Simulation summary

| Crystal | Space group | System | Functional | Remark | Result |
|---|---|---|---|---|---|
| half-Heusler ScPdSb | F-43m, no. 216 | +2.25% equibiaxial strain in (110), other strain components zero | SevenNet-l3i5+D3(BJ) (machine-learned potential) | - | energy relative to the unstrained cell 14.80 meV/atom; mean in-plane stress, positive in tension 4.712 GPa |
| Hf3CN2 | C2/m, no. 12 | (001) plane strained biaxially by -2% | PET-MAD-S 1.6 (machine-learned potential) | - | energy relative to the unstrained cell 16.76 meV/atom; mean in-plane stress, positive in tension -11.77 GPa |
| Ba3IrMn2O9 | R3m | -3% biaxial strain in the (0001) plane | MACE-MPA-0 (machine-learned potential) | - | energy relative to the unstrained cell 15.38 meV/atom; mean in-plane stress, positive in tension -6.119 GPa |
| InAlN2 | P3m1, no. 156 | (0001) plane strained biaxially by +2% | PET-OMat-S (machine-learned potential) | - | energy relative to the unstrained cell 9.711 meV/atom; mean in-plane stress, positive in tension 5.702 GPa |
| MgBrI | P3m1, no. 156 | -0.8% [11-20] uniaxial strain | PET-MAD-S 1.6+D3(BJ) (machine-learned potential) | - | energy relative to the unstrained cell 0.370 meV/atom; uniaxial stress, positive in tension -0.465 GPa |
| YScInN3 | P3m1, no. 156 | applied [11-20]–[0001] shear of +3.6% | DFT (r2SCAN) | - | energy relative to the unstrained cell 4.857 meV/atom; shear stress 3.360 GPa |
| HfZrTi2O8 | Cm, no. 8 | applied [010]–[100] shear of +1.12% | DFT-PBEsol | - | energy relative to the unstrained cell 0.175 meV/atom; shear stress 0.395 GPa |
| Ca3Hg2 | P4/mbm | -0.75% biaxial strain in the (110) plane | CHGNet 0.3.0 (machine-learned potential) | - | energy relative to the unstrained cell 0.400 meV/atom; mean in-plane stress, positive in tension -0.282 GPa |
| Na3BiO4 | Cmmm | -2.4% biaxial strain in the (001) plane, other dimensions held | PET-OMat-S (machine-learned potential) | - | energy relative to the unstrained cell 6.721 meV/atom; mean in-plane stress, positive in tension -3.577 GPa |
| GePb3C3Sn | Pmm2 | -0.75% uniaxial strain along [100] | MACE-MPA-0 (machine-learned potential) | - | energy relative to the unstrained cell 0.318 meV/atom; uniaxial stress, positive in tension -0.656 GPa |
| ZrHfSiO6 | P2 | +1.5% uniaxial strain along [010] | DFT-PBEsol | - | energy relative to the unstrained cell 0.615 meV/atom; uniaxial stress, positive in tension 0.678 GPa |
| MgZnO2 | Pmn21 | -1% biaxial strain in the (001) plane | PET-OMAD-S (machine-learned potential) | - | energy relative to the unstrained cell 1.631 meV/atom; mean in-plane stress, positive in tension -2.169 GPa |
| Si2GeSn | Pmm2 | -1.6% biaxial strain in the (001) plane | DFT-PBEsol | - | energy relative to the unstrained cell 4.848 meV/atom; mean in-plane stress, positive in tension -2.023 GPa |
| Y2ScInN4 | C2/m, no. 12 | -2.4% [001] uniaxial strain | PET-MAD-S 1.6+D3(BJ) (machine-learned potential) | - | energy relative to the unstrained cell 6.657 meV/atom; uniaxial stress, positive in tension -6.790 GPa |
| MgSeO4 | Cmcm, no. 63 | (001) plane strained biaxially by +3% | DFT-PBE | - | energy relative to the unstrained cell 10.86 meV/atom; mean in-plane stress, positive in tension 4.630 GPa |
| InGaZnO4 | R3m, no. 160 | (0001) plane strained biaxially by -2% | DFT-PBEsol | - | energy relative to the unstrained cell 8.740 meV/atom; mean in-plane stress, positive in tension -6.014 GPa |
| beta-InSe | - | +1.6% equibiaxial strain in (0001), other strain components zero | PBE+D3(BJ) | - | energy relative to the unstrained cell 3.697 meV/atom; mean in-plane stress, positive in tension 1.230 GPa |
| Mg3Na2P2S | P4/mmm | -1.6% biaxial strain in the (001) plane | SevenNet-0 (machine-learned potential) | - | energy relative to the unstrained cell 3.626 meV/atom; mean in-plane stress, positive in tension -1.960 GPa |
| CsCuCl3 | C222_1, no. 20 | (001) plane strained biaxially by -0.5% | SevenNet-0 (machine-learned potential) | - | energy relative to the unstrained cell 0.120 meV/atom; mean in-plane stress, positive in tension -0.134 GPa |
| LuInGaAlO6 | Cm | +1.2% uniaxial strain along [010] | DFT-PBE | - | energy relative to the unstrained cell 0.821 meV/atom; uniaxial stress, positive in tension 2.083 GPa |
| P2TeO8 | Pnnm | +1.5% biaxial strain in the (001) plane | DFT-PBE | - | energy relative to the unstrained cell 1.148 meV/atom; mean in-plane stress, positive in tension 1.347 GPa |
| PdCoSi4 | P4/mmm, no. 123 | (001) plane strained biaxially by +1.5% | PET-OMAD-S (machine-learned potential) | - | energy relative to the unstrained cell 2.817 meV/atom; mean in-plane stress, positive in tension 2.147 GPa |
| rocksalt ScN | Fm-3m, no. 225 | (001) plane strained biaxially by +1% | DFT-PBEsol | - | energy relative to the unstrained cell 3.205 meV/atom; mean in-plane stress, positive in tension 4.481 GPa |
| Ba2TiVS6 | P-3m1, no. 164 | (11-20) plane strained biaxially by +1.5% | CHGNet 0.3.0 (machine-learned potential) | - | energy relative to the unstrained cell 1.873 meV/atom; mean in-plane stress, positive in tension 0.861 GPa |
| K2O6BrCl | R3m, no. 160 | +3.6% [1-100] uniaxial strain, lateral dimensions fixed | PET-OMAD-S+D3(BJ) (machine-learned potential) | - | energy relative to the unstrained cell 2.270 meV/atom; uniaxial stress, positive in tension 0.939 GPa |
| AuAlSe2 | Pmn21 | -1.2% uniaxial strain along [100] | PET-OMat-S+D3(BJ) (machine-learned potential) | - | energy relative to the unstrained cell 0.754 meV/atom; uniaxial stress, positive in tension -0.870 GPa |
| Cd4SeTe3 | Pmm2, no. 25 | (100) plane strained biaxially by -1.5% | Stillinger-Weber (force field) | - | energy relative to the unstrained cell 3.725 meV/atom; mean in-plane stress, positive in tension -1.243 GPa |
| Pb2SeTe | Pmc2_1, no. 26 | +3% equibiaxial strain in (100), other strain components zero | DFT-PBEsol | doubtful | energy relative to the unstrained cell 12.20 meV/atom |
| InGa3Al2N6 | Cm, no. 8 | (001) plane strained biaxially by -1% | PET-OMat-S+D3(BJ) (machine-learned potential) | - | energy relative to the unstrained cell 2.367 meV/atom; mean in-plane stress, positive in tension -3.280 GPa |
| TaNbN2 | P-6m2 | +1.2% uniaxial strain along [1-100] | MACE-MPA-0 (machine-learned potential) | - | energy relative to the unstrained cell 2.595 meV/atom; uniaxial stress, positive in tension 6.390 GPa |
| Cs2SnGeI6 | P4/m, no. 83 | -3% [001] uniaxial strain | hybrid DFT (HSE06) | doubtful: it includes the strain energy of another functional's geometry | energy relative to the unstrained cell 14.24 meV/atom |
| Zr2P2ClBr | - | 2D form, both in-plane lattice constants changed by +1% | DFT-PBEsol | - | energy relative to the unstrained cell 0.444 meV/atom; mean in-plane stress, positive in tension 0.648 N/m |